Simulation summary

| Crystal | Space group | Functional | Result |
|---|---|---|---|
| CaPb2Br5Cl | Cm | r2SCAN+rVV10 | mass per unit volume 5.086 g/cm3; average nearest-neighbor distance 2.890 Å; unit cell dimension a 17.08 Å; lattice parameter b 4.355 Å; c-axis length 7.809 Å; conventional unit-cell parameter β 91.00 ° |
| W2CrMo3 | Amm2 | hybrid DFT (HSE06) | theoretical E_g 0.00 eV |